H-covered Si(110) with one adatom bound to each topmost Si, etch step (*Si)(*SiH)2SiF + HF(g) + NH3(g) → (*SiH)2SiF2 + *SiH + NH3(g) (HF breaking the Si-Si back bond, with NH3 as the proton's relay), 1.25 nm² supercell
functional: HSE06-D3(BJ)//r2SCAN+rVV10 with a CCSD(T) cluster correction
remark: r2SCAN+rVV10 missed its lab check on barriers; the saddle may be that of another motion
Ea (from the adsorbed state): 1.26 eV
ETS (relative to separated reactants): 0.44 eV
backward barrier from the surface-bound products: 1.57 eV
overall reaction barrier, taken as the greatest climb from any state to a later one on the energy profile including desorption: 1.26 eV

otherwise Cl-terminated Ge(001)-(2×1), reaction SiHCl3(g) → SiCl3* + H* (dissociative adsorption) at the two atoms of one dimer (bare Ge and bare Ge), surface cell area 2.56 nm²
functional: HSE06-D3(BJ)//r2SCAN+rVV10 with a ωB97M-V cluster correction
remark: r2SCAN+rVV10 missed its lab check on barriers
Ea from the adsorbed state: 1.34 eV
TS energy vs. separated reactants: 0.53 eV
reverse activation energy: 2.22 eV
effective energy barrier (largest climb from any state to any later state on the path): 1.34 eV

otherwise clean GaAs(110) surface, reaction SH* → S* + H* (decomposition of an adsorbed fragment; the group's H moves to a surface As atom that is bonded to its site) at two bonded surface atoms (Ga-SH and As-H), surface cell area 1.35 nm²
functional: rev-vdW-DF2//r2SCAN+rVV10
remark: r2SCAN+rVV10 missed its lab check on barriers
forward activation energy: 1.83 eV
reverse activation energy: 0.67 eV

InF3(01-12) surface, ligand transfer F* + SiHCl(CH3)2 → H* + SiFCl(CH3)2, which hands H to a top In atom (originally bonded to 6 F), surface unit cell of 1.17 nm²
functional: HSE06-D3(BJ)//r2SCAN+rVV10
remark: r2SCAN+rVV10 missed its lab check on barriers; other bonds change too
ΔE‡ from an intermediate: 0.29 eV
ETS relative to the separated reactants: -0.28 eV
backward barrier from the adsorbed product state: 0.77 eV
effective barrier including desorption, defined as the largest rise from any state to a later state: 0.87 eV